Simulation summary

At the CCSD(T) with measured sublimation enthalpies level, the reaction RuOF4(g) + 2 HCHO(g) → Ru(s) + CO2(g) + CO(g) + 4 HF(g) shows a ΔH_r at 298 K of -6.89 eV. According to ωB97M-V with measured sublimation enthalpies, the reaction Rh(EtCp)(chd)(g) + 35/2 H2(g) → Rh(s) + 13 CH4(g) (chd: 1,3-cyclohexadiene) (remark: this method missed its lab check) has a ΔH_r at 298 K of -13.00 eV. According to CCSD(T) with measured sublimation enthalpies, the reaction MoH2Cp2(g) + 5/6 (CH3)3CNH2(g) → Mo(s) + 7/3 cyclo[CH2CH2CH2CHCH](g) + 5/6 CH3CN(g) has a ΔH_r at 298 K of -0.32 eV.